We ran HSE on Ag2LaMg in #166 and found that its near-Fermi-level density of states (DOS, window half-width ≈ 0.2 eV) is 0.719 states/eV per atom, its mean Fermi velocity ⟨vF⟩ is 5.595 10⁵ m/s, its polycrystalline shear modulus in the Voigt-Reuss-Hill approximation is 20.62 GPa, its polycrystalline Young's modulus (Hill) is 54.65 GPa, its c11 is 88.47 GPa and its c12 is 41.78 GPa.